Antisite disorder in NiSi2 (space group Fm-3m) (long-range order parameter 0.74, where 1 is ordered and 0 random, atoms at rest, averaged over directions) was studied in r2SCAN + Kubo-Greenwood on PBEsol geometries (remark: not checked against measurements), where its residual resistivity ρ_0 equals 110 μΩ·cm.

Randomly placed Ir vacancies in IrAl (space group Pm-3m) (6.1 per 100 lattice sites, or 12% of the Ir sites, atoms at rest, averaged over directions) was studied in PBEsol + Kubo-Greenwood (remark: not checked against measurements; over 15% unsure, as the sampled cells differ; spin-orbit coupling, which is left out, would probably raise it), where its residual resistivity ρ_0 equals 75.8 μΩ·cm and its ρ_res/c (c = defect concentration) equals 12 μΩ cm per % of sites.